Computed values

HfZrO₄ in Pc, V_Hf–F_O center, polar orthorhombic phase, alternating Hf/Zr (001) layers, charge state -3, O site coordinated by 2 Hf (2.04–2.13 Å) and 1 Zr (2.17 Å) by r2SCAN meta-GGA => Bader effective charge of an individual O atom at a distance of 3.7 Å from the defect center -1.35 e, Bader effective charge of an individual Zr atom at a distance of 4.1 Å from the defect center 2.64 e
sulfur substituting for nitrogen at the 180-degree domain wall on (101̄0) in wurtzite AlN, zigzag inversion domain boundary (IDB*), charge state q = +1, one defect per 93 Å² of wall by r2SCAN on r2SCAN+rVV10 geometries (remark: not checked against measurements; a deeper place may be missing; uncorrected for its images' field, which can attract the wall) => binding energy between defect and domain wall, Eb > 0 for attraction 0.078 eV
amorphous InGaZnO₄ with a low mass density of 5.53 g cm⁻³, O atom (bonded to 1 Ga and 2 Zn; 3.45 Å from the defect) at an O vacancy (charge +2; the missing O was bonded to 1 Ga and 2 Zn; nearest metals Zn at 2.3 Å, Ga at 2.3 Å, Ga at 3.0 Å, Zn at 3.2 Å and Ga at 3.8 Å) by LAK on r2SCAN geometries (remark: such values missed their lab check; a learned potential made the glass; includes a lasting rearrangement of the glass; the sign means little, as η is near 1) => ¹⁷O C_Q -4.93 MHz
PbTiO₃ perovskite, monodomain P4mm phase under -1% (001) epitaxial strain, pseudocubic axes chosen so that a ≤ b, 0 K, lattice vectors fixed by r2SCAN+rVV10 with PBEsol's Born charges and ε∞ (remark: this method missed its lab check; functionals give different space groups; the cell is polar, so this may be a frozen ferroelectric's response; r2SCAN+rVV10 missed a lab check of how strain shifts anatase's soft mode) => field-induced polarization perpendicular to the film at 1 MV/cm, for the softer field polarity 2.63 μC/cm2, energy-storage density W at 1 MV/cm normal to the film in the softer sense 1.33 J/cm³
Y_Hf–V_O complex at the 180° (010) domain wall in orthorhombic Pca2_1 HfO₂, for a complex in the +1 charge state at (0, 0, 0) and (0.25, -0.25, 0.25) of the nonpolar parent cell, one per 53 Å² of wall, 3-fold oxygen site, tetragonal distortion inverted, polar layers in registry, Pbca-like wall advancing as O moves through the cation plane by r2SCAN+rVV10 (remark: not checked against measurements; uncorrected for its images' field, which can attract the wall) => energy barrier for the domain wall to step through the defect in the easier direction 0.922 eV, activation energy of the single wall step that crosses the defect, taken in the harder direction 1.021 eV, overall barrier to wall passage through the defect, lower-barrier direction 0.994 eV, maximum cumulative energy rise as the domain wall passes the defect, harder direction 1.021 eV
gas-phase dissociation Cu(NMe2)2⁺ → Cu(NMe2)⁺ + NMe2 by ωB97M-V//ωB97X-D3(BJ) (remark: not checked against measurements; the double hybrid and the other functionals disagree; a ground state's spin is unsure; spin-contaminated; a structure keeps a stray imaginary mode) => dissociation energy at 0 K 2.74 eV
RuHCl₂ + H channel of gas-phase RuH₂Cl₂ dissociation by PBE0-D3(BJ)//ωB97X-D3(BJ) (remark: not checked against measurements) => bond strength (BDE, 0 K) 2.35 eV
oxygen vacancy (V_O) close to the interface between amorphous Al₂O₃ and amorphous In₃GaZn₂O₈, 2.4 Å into the amorphous In3GaZn2O8 from interface 2, total charge +1, reaction: H in the O vacancy → the vacancy + H on a nearby anion by HISS + transition-state theory with a kT/h prefactor (remark: one path at one site in one model; may include a change elsewhere in the stack; not checked against measurements) => decadic logarithm of the forward rate constant in 1/s, corrected for zero-point energy, at 125 °C -2.1, decadic logarithm of the forward rate constant in 1/s, corrected for zero-point energy, at 400 °C 4.3, decadic logarithm of the ZPVE-corrected rate constant of the reverse reaction in s⁻¹ at 125 °C -0.2, decadic logarithm of the ZPVE-corrected rate constant of the reverse reaction in s⁻¹ at 400 °C 5.4
the reaction cyclo[CH(SiH3)CHCHCHCH]* → cyclo[CH(SiH2)CHCHCHCH]* + H* on Si-terminated MnP-type RhSi(011) (axes b < a < c) by optB88-vdW//rev-vdW-DF2 (remark: not checked against measurements; a pose with a barely broken bond is lower) => reaction energy relative to isolated adsorbed species, without coadsorbate interactions -1.06 eV
gaseous MoS, name: molybdenum monosulfide by binary-encounter-Bethe (BEB) theory on Hartree-Fock orbitals with an ωB97M-V threshold (remark: not checked against measurements; its ionization threshold is unsure; Hartree-Fock's electronic state may differ from DFT's) => total electron impact ionisation cross-section at 8 eV 0.0906 Å², total electron impact ionisation cross-section at 10 eV 0.692 Å², total electron impact ionisation cross-section at 12 eV 1.67 Å², total electron impact ionisation cross-section at 15 eV 3.53 Å², total electron impact ionisation cross-section at 20 eV 5.81 Å², total electron impact ionisation cross-section at 30 eV 8.27 Å²
the reaction 3 [MoF5]2(g) → Mo(s) + 5 MoF6(g) by RPBE//rev-vdW-DF2 (remark: this method missed its lab check, putting depositions too far uphill) => ΔE_rxn (electronic) -0.28 eV, Gibbs free energy change at 200 °C for gaseous reactants and products each at 1 bar -1.12 eV, Gibbs free energy change at 300 °C for gaseous reactants and products each at 1 bar -1.27 eV, Gibbs free energy change at 400 °C for gaseous reactants and products each at 1 bar -1.41 eV
triply charged cation [Sc(H₂O)₇]³⁺ in water, capped octahedral, singlet by B3LYP-D4/C-PCM with 12 explicit outer waters => average Sc–OH₂ bond length 2.197 Å, avg. no. of H-bonds donated to outer H₂O 12.5, average number of hydrogen bonds accepted from outer-sphere water molecules 2